DFT results

When a single Cu adatom on Cu(111) with 25% of the surface-layer atoms replaced by Pd is calculated with RPBE (remark: not checked against measurements; the added element's arrangement is assumed), the lowest-barrier direction's hop activation energy is 0.110 eV.